PBEsol gives SnHf3O8 (Immm, orthorhombic) (constrained to the SnGe3O8 lattice) a mean distance to the nearest neighbour of 1.926 Å and a mean distance from the Hf site to its 6 nearest neighbours of 1.951 Å.

r2SCAN+rVV10 gives BN (P-6m2) (+3% biaxial strain in the (0001) plane, other dimensions held) a mean distance to the nearest neighbour of 1.488 Å, a shortest distance from N to its first shell of neighbours of 1.488 Å and a longest distance from N to its first shell of neighbours of 1.488 Å.

PBEsol gives a free-standing 2D crystal of WMoO6 (biaxially strained in plane by +1.5%) a mean distance to the nearest neighbour of 1.781 Å, a height between the outermost atoms of 6.234 Å, a shortest distance from W to its first shell of neighbours of 1.697 Å and a longest distance from W to its first shell of neighbours of 2.060 Å.

r2SCAN+D3(BJ) predicts that PI3 (R-3, rhombohedral) (at p = 4 GPa) (remark: doubtful) has a mean distance to the nearest neighbour of 2.555 Å, a shortest distance from I to its first shell of neighbours of 2.555 Å and a longest distance from I to its first shell of neighbours of 2.555 Å.

r2SCAN+D3(BJ) predicts that TiSn3Se8 (P2/m, monoclinic) (under biaxial strain of +2.25% in the (100) plane, other dimensions fixed) has a mean distance to the nearest neighbour of 2.660 Å, a shortest distance from Sn to its first shell of neighbours of 2.711 Å and a longest distance from Sn to its first shell of neighbours of 2.738 Å.

PBEsol predicts that LiCo2S2O2 (Cm, monoclinic) (under biaxial strain of +2.4% in the (001) plane, other dimensions fixed) has a mean distance to the nearest neighbour of 1.984 Å, a shortest distance from S to its first shell of neighbours of 2.190 Å and a longest distance from S to its first shell of neighbours of 2.442 Å.

rVV10 predicts that CdZnO2 (P4mm, tetragonal) (constrained to the CdSnO2 lattice) has a mean distance to the nearest neighbour of 2.145 Å and a mean distance from the Zn site to its 4 nearest neighbours of 2.096 Å.

PBE gives BiRuO3 (R3c, rhombohedral) (+1.5% axial strain along [0001] at fixed cross-section) a mean distance to the nearest neighbour of 2.137 Å, a shortest distance from O to its first shell of neighbours of 2.073 Å and a longest distance from O to its first shell of neighbours of 2.083 Å.

PBE gives Ca2ZrSnO6 (I4/m, tetragonal) (constrained to the Ca2ZrTiO6 lattice) a mean distance to the nearest neighbour of 2.106 Å and a mean distance from the Sn site to its 6 nearest neighbours of 2.029 Å.

PBE gives Ga5P4As (R3m, rhombohedral) (sheared by +3% between the [0001] and [1-100] axes) a mean distance to the nearest neighbour of 2.390 Å, a shortest distance from P to its first shell of neighbours of 2.380 Å and a longest distance from P to its first shell of neighbours of 2.409 Å.

PBE predicts that HfTiSi2 (P21/m, monoclinic) (sheared by +1.12% between the [010] and [100] axes) has a mean distance to the nearest neighbour of 2.529 Å, a shortest distance from Si to its first shell of neighbours of 2.412 Å and a longest distance from Si to its first shell of neighbours of 2.842 Å.

r2SCAN predicts that In3P2As (P3m1) (-1.5% biaxial strain in the (0001) plane, other dimensions held) has a mean distance to the nearest neighbour of 2.549 Å, a shortest distance from In to its first shell of neighbours of 2.539 Å and a longest distance from In to its first shell of neighbours of 2.620 Å.